Within r2SCAN meta-GGA, a film of BaSb on a-ZrO₂ (remark: a learned potential made the glass) is found to have a separated-electrode WF of 2.55 eV and an unrelaxed W_sep of 1.60 J/m^2.

Within r2SCAN meta-GGA, a film of Sn₃Pt on a-ZrO₂ (remark: a learned potential made the glass) is found to have a separated-electrode WF of 4.26 eV and an unrelaxed W_sep of 0.445 J/m^2.

a film of Zr₃Al on a-ZrO₂ was studied in r2SCAN meta-GGA (remark: a learned potential made the glass), where its separated-electrode WF equals 3.40 eV and its unrelaxed W_sep equals 3.91 J/m^2.

Within r2SCAN meta-GGA, a film of AlMo on a-HfSiO₄ (remark: a learned potential made the glass) is found to have a separated-electrode WF of 4.22 eV and an unrelaxed W_sep of 1.13 J/m^2.

Within r2SCAN meta-GGA, a film of Ag₃Al on a-HfO₂ (remark: a learned potential made the glass) is found to have a separated-electrode WF of 4.25 eV and an unrelaxed W_sep of 1.10 J/m^2.

Within r2SCAN meta-GGA, a film of V on a-ZrO₂ (remark: a learned potential made the glass) is found to have a separated-electrode WF of 3.95 eV and an unrelaxed W_sep of 3.98 J/m^2.

Within r2SCAN meta-GGA, Ir3Sn on amorphous HfO2 (remark: a learned potential made the glass) is found to have a separated-electrode WF of 4.58 eV and an unrelaxed W_sep of 0.839 J/m^2.

Within r2SCAN meta-GGA, a film of Cu₃Mg on a-ZrO₂ (remark: a learned potential made the glass) is found to have a separated-electrode WF of 3.58 eV and an unrelaxed W_sep of 2.13 J/m^2.